Simulation summary

At the DFT-PBEsol level, SnIrCa (P4/nmm) (under an applied pressure of 3 GPa) shows a volume of 21.7 A^3/atom.